Calculated properties

compound & system & method & remark & result \\
\hline
H-capped silicon (100)-(2×1) surface, one H on each atom of the dimers & reaction Si-H* + Ge2H6 → Si-GeH2(GeH3)* + H2, cell footprint 1.18 nm² & HSE06-D3(BJ)//r²SCAN+rVV10 & r2SCAN+rVV10 missed its lab check on barriers & activation energy from the adsorbed state 2.42 eV; apparent barrier (transition state vs. separated reactants) 1.88 eV \\
low-density non-crystalline SiO$_2$ & reaction Si-O + H2O → Si-OH + H-O of one molecule with one Si-O bond, bond with the minimum transition-state energy among those sampled & r²SCAN on r²SCAN+rVV10 geometries & barely checked against measurements; the glass is a bond-switching model; probably about 0.2 eV too low, to judge by coupled cluster on molecules & E$_{TS}$ − E(lowest state of the molecule beside the bond) 0.95 eV \\
amorphous Si$_3$N$_4$, surface groups: 4.3 NH$_2$/nm² + 4.3 NH/nm² & reaction C5H9O2* + H* → tBuCOOH at a full inhibitor layer of pivalic acid (bound by tBuCOOH + NH2* → C5H9O2* + NH3; 3.4 per nm²), cell footprint 1.16 nm² & optB88-vdW//r²SCAN+rVV10 & r2SCAN+rVV10 missed its lab check on layers' densities and losses; a higher saddle may lie on the way; its edge-sharing tetrahedra may be unusually reactive; one patch of a glass that a learned potential made; the slab has a lower form & ΔE‡ 2.94 eV \\
(2×1)-reconstructed Si$_{0.5}$Ge$_{0.5}$(100) with each dimer atom capped by one H & reaction Ge-H* + SiH2Cl2 → Ge-Cl* + SiH3Cl, cell footprint 1.22 nm² & HSE06-D3(BJ)//r²SCAN+rVV10 & r2SCAN+rVV10 missed its lab check on barriers; one random arrangement of the alloy & activation energy from the adsorbed state 1.35 eV; apparent barrier (transition state vs. separated reactants) 0.90 eV \\